[DFT-r2SCAN] orthorhombic Mg6Ag5Sn intermetallic (space group #71), Sb on the Sn site, on 1 of 4 sublattice sites: average bond length at the dopant site (14 nearest neighbors) = 3.163 Å, volume change per atom = 0.242 %
[DFT-r2SCAN] tetragonal Au5Zn4Al intermetallic (space group #123), Ag on the Zn site (next to 1 Al, 8 Au and 5 Zn), on 1 of 16 sublattice sites: average bond length at the dopant site (14 nearest neighbors) = 2.971 Å, volume change per atom = 0.631 %
[DFT-r2SCAN] hexagonal Ca2Au3Bi intermetallic (space group #191), Mg on the Ca site (next to 8 Au, 4 Bi and 2 Ca), 25% Mg-doped (remark: doubtful: a reported test of magnetic order or of stability may not show what is said of it): average bond length at the dopant site (14 nearest neighbors) = 3.324 Å
[DFT-r2SCAN] cubic Mo3Ir intermetallic (space group #223), Ta on the Mo site, 4.17% Ta-doped (remark: doubtful: the cells may differ in a second way, such as a distortion that only some of them made, so their differences needn't come from the stated change): average bond length at the dopant site (14 nearest neighbors) = 2.907 Å